First-principles data

| compound | symmetry | system | method | remark | result |
|---|---|---|---|---|---|
| α-quartz SiO<sub>2</sub> | P3<sub>2</sub>21 | complex formed by a Ga-for-Si substitution and a Zr-for-Si substitution, charge 0, spin 1/2, about C1 symmetry, nucleus: O with 1 Si at 1.61 Å and 1 Ga at 1.80 Å, 2.46 Å from the atom with the most spin | DD-PBE0 on HSE06 geometries | HSE06, which gave the structure, may spread the hole too far | ¹⁷O isotropic hyperfine coupling constant -28.3 MHz; ¹⁷O anisotropic hfi parameter (A∥ − a)/2 -17.0 MHz; ¹⁷O NQCC -4.21 MHz; spin density integrated over the atom's Voronoi cell 0.090 electrons |
| Al4Ca | I4/mmm | rearranged defect that began as N on Al's site, begun on the 4d Al site | PBEsol + defect scattering theory | not checked against measurements; a host atom left its site as it relaxed | orientationally averaged specific residual resistivity (dilute limit) 37.9 μΩ cm per at.% |
| reactant complex of the gas-phase abstraction Ir(MeCp)(chd) + F → Ir(cyclo[CH2CHCHCHCHCH])(MeCp) + HF | - | doublet; chd: 1,3-cyclohexadiene | r2SCAN-D4//ωB97X-D3(BJ) | not checked against measurements | relative enthalpy at 298 K (vs. separated reactants) -242.1 kJ/mol |
| dissociation of adsorbed CNH<sub>2</sub> into CNH* and H* on Al-terminated ZrAl<sub>3</sub>(110) (D0₂₃ structure) | - | - | rev-vdW-DF2 | not checked against measurements | ΔE of reaction with adsorbates at infinite separation -0.01 eV |
| Nb diffusion along the Σ17 (530)[001] symmetric tilt grain boundary in bcc Mo | - | - | RPBE | the same calculation in r2SCAN missed its lab check | diffusion activation energy along [001], including any defect formation 2.90 eV; diffusion activation energy along [3-50], including any defect formation 3.06 eV |
| IrAl | Pm-3m | vacancy-mediated Ge diffusion, on Ir's site, paired with a vacancy of Ir | optB86b-vdW on r2SCAN geometries | the same calculation in r2SCAN missed its lab check; an upper bound | extrinsic diffusion activation energy (fixed vacancy concentration) 4.17 eV |
| wurtzite BeO | - | stress-free | G0W0@r2SCAN on r2SCAN+rVV10 geometries | the same calculation in HSE06 missed its lab check | calculated bandgap energy 11.3 eV |
| single Ir adatom at an A step (with a square microfacet) of fcc Co(111) | - | - | r2SCAN+rVV10 | this method missed its lab check on barriers | energy barrier for adatom hops across the upper terrace 0.040 eV; step-edge diffusion barrier (hopping along the step's foot) 0.466 eV; step-down diffusion barrier via the hopping mechanism, relative to the upper-edge site 1.292 eV; ESB for a descending hop (descent transition state relative to terrace transition state) 1.264 eV; exchange barrier for interlayer transport down the step, measured from the upper-edge site 0.075 eV; ES barrier for descent by exchange, E<sub>saddle</sub>(step) − E<sub>saddle</sub>(terrace) 0.047 eV |
| AlN(0001), with three F for every four top Al atoms | - | W atom (bonded to 6 F, and to F of the surface) of intact adsorbed WF6, coverage 1.00 per nm² | r2SCAN on r2SCAN+rVV10 geometries | the slab has an unscreened polarization field; a bond of the surface opens; less sure, as electrons probably drifted into a level that the hole pulls down | final-state partial charge on W from Bader analysis, including the charge of the core hole 3.18 e; core-hole-induced increase in the adsorbate's Bader electron count (overestimates CT) 0.65 |
| beta-Ga<sub>2</sub>O<sub>3</sub> | C2/m | complex formed by a C-for-O substitution and a Zn-for-Ga substitution, charge 0, spin 1/2, on the Ga site with 4 O at a mean 1.84 Å and the O site with 3 Ga at a mean 1.87 Å, about C1 symmetry, nucleus: Ga with 4 O at 1.92 to 2.18 Å and 1 C at 2.00 Å, 2.0 Å from the atom with the most spin | PBEsol on HSE06 geometries | the isotropic part lacks core polarization | A<sub>iso</sub>(⁶⁹Ga) -60.9 MHz; b(⁶⁹Ga) (axial hf term, A∥ = a + 2b) 4.48 MHz |
| anatase TiO<sub>2</sub> | - | Ti vacancy defect, net spin 1 μB at charge -1 and 0 μB at charge -2, in a metastable form at charge -2 | HISS + one-dimensional multiphonon theory with HSE06 coupling | one charge is never the lowest (negative U); such values missed their lab check badly, and real capture can be far faster | direct MPE electron capture cross section at 300 K (initial charge -1) 2e-16 cm² |
| an extra Ir atom in amorphous Ga2O3 | - | charge +2, mean over cells | r2SCAN | a learned potential made the glass | Bader charge on the iridium (Ir) atom at the migration transition state 0.91 e; transition-state total magnetic moment for migration 1 μB; Ir nearest-neighbor distance at the top of the migration barrier 1.93 Å; E<sub>strain</sub>(TS) of the amorphous host, migration 4.97 eV |
| interstitially incorporated Zn in amorphous La<sub>2</sub>Si<sub>2</sub>O<sub>7</sub> | - | charge +2, mean over cells | r2SCAN | not checked against measurements; a learned potential made the glass; a lower path may be missing | migration barrier over 10 Å from the lowest-energy site 2.56 eV |
| gaseous Ta(N(CH3)2)4(OOH) | - | - | ωB97X-D3(BJ) | - | electric dipole magnitude 2.36 D |
| amorphous InZnO_x (In/Zn = 1/5) | - | O atom (bonded to 2 In and 2 Zn at 1.98 to 2.18 Å), defect-free, quenched sample 3 | r2SCAN | such values missed their lab check; a learned potential made the glass | ¹⁷O C_Q -1.08 MHz; asymmetry η<sub>Q</sub> of the quadrupole coupling tensor 0.79 |
| elementary step SiIOCH(CH<sub>2</sub>N(CH<sub>3</sub>)<sub>2</sub>)(CH<sub>3</sub>)* → SiI* + dmap* on Ni/Si-terminated NiSi(010), axis setting b < a < c | - | dmap: 1-dimethylamino-2-propoxide | rev-vdW-DF2 | the saddle has no imaginary mode on a rigid slab | d<sub>TS</sub>(O-Si), breaking bond 2.03 Å; net Bader charge on the adsorbate in the activated complex -0.52 e; ZPVE correction to the forward barrier height -0.01 eV |
| single Cl atom on a freestanding 1H-MoS<sub>2</sub> monolayer with one S vacancy in the top surface | - | where it lands from above | rev-vdW-DF2 on r2SCAN+rVV10 geometries | - | M<sub>tot</sub> (spin) 1 μB |
| Cl/Ge(001)-(2×1), Cl-covered everywhere but the reaction site | - | reaction Si3H8(g) → Si2H5* + SiH3* (dissociative adsorption) at the two atoms of one dimer (bare Ge and bare Ge), 2.56 nm² cell | HSE06-D3(BJ)//r2SCAN+rVV10 | not checked against measurements | adsorption energy before reaction (negative if bound) -1.22 eV |
| amorphous Ga-Zn oxide (Ga:Zn = 1:1) | - | Zn atom (bonded to 4 O; 2.51 Å from the defect) at interstitial H (charge -1; as a hydroxyl; nearest metals Zn at 2.4 Å, Zn at 2.5 Å, Ga at 2.6 Å, Zn at 2.7 Å and Ga at 2.9 Å) | HSE06 on r2SCAN geometries | such values missed their lab check; a learned potential made the glass; metals trap two of the electrons | ⁶⁷Zn quadrupole coupling constant (C_Q) 25.0 MHz |
| amorphous In-Zn oxide (In:Zn = 2:1) | - | H atom (neighbours Zn at 1.67 Å (which has 3 O), In at 2.04 Å (5 O); nearest O at 2.61 and 2.62 Å) at interstitial H (charge -1; as H on metal; nearest metals Zn at 1.7 Å, In at 2.0 Å, Zn at 2.5 Å, In at 3.1 Å and In at 3.3 Å) | HSE06 on r2SCAN geometries | such values missed their lab check, which had only other elements; a learned potential made the glass; usually not the lowest form at this charge; includes a lasting rearrangement of the glass | ²H quadrupolar coupling constant (C_Q) 0.053 MHz; asymmetry η<sub>Q</sub> of the quadrupole coupling tensor 0.30 |
| exit-channel complex of the gas-phase In(C<sub>2</sub>H<sub>5</sub>)F<sub>2</sub> + Zn(C<sub>2</sub>H<sub>5</sub>)<sub>2</sub> → In(C<sub>2</sub>H<sub>5</sub>)<sub>2</sub>F + Zn(C<sub>2</sub>H<sub>5</sub>)F ligand exchange | - | singlet | ωB97M-V//ωB97X-D3(BJ) | not checked against measurements | relative enthalpy at 298 K (vs. separated reactants) -200.4 kJ/mol |
| amorphous indium gallium zinc oxide with an atomic ratio of In:Ga:Zn = 3:2:1 | - | O atom (bonded to 1 In, 1 Ga and 1 Zn at 1.83 to 2.12 Å), defect-free, quenched sample 4 | r2SCAN | such values missed their lab check; a learned potential made the glass | ¹⁷O C_Q 5.93 MHz; asymmetry η<sub>Q</sub> of the quadrupole coupling tensor 0.45 |
| sphalerite-type CdTe | - | complex formed by a Cd vacancy defect and a Te vacancy defect, in its lowest form at each charge | HSE06 | not checked against measurements | E<sub>f</sub>(strained) − E<sub>f</sub>(unstrained) for q = +2 at E<sub>F</sub> = E<sub>VBM</sub>, hydrostatic ΔV/V<sub>0</sub> = -1.5% 97 meV; E<sub>f</sub>(strained) − E<sub>f</sub>(unstrained) for q = +2 at E<sub>F</sub> = E<sub>VBM</sub>, hydrostatic ΔV/V<sub>0</sub> = +1.5% -120 meV; strain-induced change in formation energy of the defect in charge state +2 with the Fermi level at the valence band maximum, most favourable orientation, (001) biaxial strain of -2% 60 meV; strain-induced change in formation energy of the defect in charge state +2 with the Fermi level at the valence band maximum, most favourable orientation, (001) biaxial strain of +2% -5 meV; change in defect formation energy at -1% strain under uniaxial stress along [110] for charge state +2, most favorable orientation, Fermi level at the VBM 59 meV; change in defect formation energy at +1% strain under uniaxial stress along [110] for charge state +2, most favorable orientation, Fermi level at the VBM -4 meV |
| amorphous InGaZnO<sub>4</sub> capped with amorphous SiO<sub>2</sub> (model no. 2) | - | O vacancy with added F (charge +1; 0.5 Å into the amorphous SiO2 from the interface; nearest its centre are F at 0.0 Å, Si at 1.6 Å and In at 2.3 Å) in a stack | PBEsol on HSE06 geometries | atoms' shifts narrowly missed their lab check; one small model of the interface; includes a wider rearrangement of the stack | initial-state O 1s BE shift due to the defect for the atom with the lower of 2 distinct values 3.1 Å from its center -0.93 eV; defect-induced initial-state O 1s binding-energy shift for one atom 3.1 Å from the defect center (higher-valued of 2 site types at that distance) 0.73 eV; change in initial-state O 1s binding energy caused by the defect at one atom 3.2 Å from its centre 0.37 eV; change in initial-state Si 2p binding energy caused by the defect at one atom 3.2 Å from its centre 0.56 eV; change in initial-state O 1s binding energy caused by the defect at one atom 3.3 Å from its centre 0.45 eV; change in initial-state Si 2p binding energy caused by the defect at one atom 3.3 Å from its centre -0.11 eV |
| w-InN | - | vanadium-for-In substitution, charge +2, no free-carrier scattering, 1e20 defects/cm³, averaged over directions | HSE06 (partly with r2SCAN force constants) + T-matrix and Boltzmann transport | the same calculation in r2SCAN missed its lab check on dopants that give free carriers; the defect's scattering is probably a little low; the change in the bonds probably reaches beyond the atoms calculated; from a small supercell, whose images affect the defect strongly | phonon thermal conductivity at 200 K 93.9 W/m·K; phonon thermal conductivity at 400 K 49.1 W/m·K; phonon thermal conductivity at 600 K 34.1 W/m·K |
| V2AlC | P63/mmc | Mn migration by the vacancy mechanism, on Al's site, paired with a vacancy of Al | PBEsol on r2SCAN geometries | the same calculation in r2SCAN missed its lab check | extrinsic diffusion activation energy (fixed vacancy concentration) 1.01 eV |
| InGaZnO<sub>4</sub> | P2/m | complex formed by a Sn-for-Ga substitution and a Ga vacancy defect, with its cations ordered, net spin 1 μB at charge +1 and 2 μB at charge 0, in a metastable form at charge +1 | DD-r2SCAN | may be a broken-symmetry spin state; one charge is never the lowest (negative U); the spin is unsure; such values missed their lab check | spectral width of the emission at T = 0 K (e⁻ capture, initial q = +1) 0.49 eV |
| polar orthorhombic (Pca21) Hf0.5Zr0.5O2 with Be on 3.12% of the cation sites and compensating vacancies on 1.56% of the O sites | - | (111) film at 0% biaxial strain, one quasi-random Zr16Hf15BeO63 cell, uniform polarization reversal with oxygen crossing the cation planes, through Pbcm | r2SCAN | the same calculation in r2SCAN+rVV10 missed its lab check; real films switch at far lower fields | intrinsic coercive field for forward switching, from the steepest slope of the energy path 15.4 MV/cm; intrinsic coercive field for backward switching, from the steepest slope of the energy path 15.4 MV/cm |
| bilayer of WSSe (Se-W-S from the bottom) over WSSe (S-W-Se from the bottom) along the sliding path from AbA BcB to AbA CaC | - | at -4% biaxial strain, sites lettered from the bottom, anions in capitals | LDA | not checked against measurements | shear domain wall energy (Frenkel-Kontorova model) 1.072 eV/nm; E<sub>DW</sub> (tensile wall, FK model) 1.671 eV/nm; width of a tensile domain wall in the Frenkel–Kontorova model 7.83 nm |
| a free-standing (101) film of 6 cation layers cut from anatase (I41/amd) TiO2 | - | 2×1 cell, bare, doped with 1 Si for Ti per 39 Å² cell, dopants in the second cation layer | PBEsol on r2SCAN+rVV10 geometries | not checked against measurements | solution energy (taking up α-cristobalite and giving off rutile TiO2) 0.668 eV per Si; change in vacuum-level discontinuity on dopant incorporation (surface near the dopants minus remote surface) 0.00 eV |
| elementary step Al(CH<sub>3</sub>)Cl<sub>2</sub>* → Al(CH<sub>3</sub>)Cl* + Cl* over Al/Co-terminated CoAl(110) with 13.2 Al adatoms per nm² | - | 0.91 nm² cell | rev-vdW-DF2 | this method missed its lab check on clean surfaces' barriers; the saddle has no imaginary mode on a rigid slab; a reactant or product has no intact minimum; further bonds break past the saddle | apparent activation barrier, referenced to the gas-phase reactant -1.81 eV |
| rutile SnO<sub>2</sub> | - | complex formed by an In-for-Sn substitution and an In-for-Sn substitution, charge -1, spin 1/2, about Cs symmetry | r2SCAN on HSE06 geometries | - | spin population summed over all In atoms -0.01 electrons; spin population summed over all O atoms 1.03 electrons; spin population summed over all Sn atoms -0.02 electrons |